Calculated properties

Compound  Symmetry  System  Functional  Formation energy of a 5 nm nanoparticle from MLIP-relaxed slabs (no DFT relaxation) [eV/atom]
O3-Na3Ni2SbO6  -  -  r²SCAN+U, with faces that a learned potential relaxed and DFT didn't  -1.631
LiTaO2 (lithium tantalum oxide)  R-3m  -  r²SCAN, with faces that a learned potential relaxed and DFT didn't  -2.415
TlIn3P4 (thallium indium phosphide)  P-43m  -  r²SCAN+rVV10, with faces that a learned potential relaxed and DFT didn't  -0.041
SrRh3O6  C2/m  face: (1 5 0)  r²SCAN, with faces that a learned potential relaxed and DFT didn't  -1.252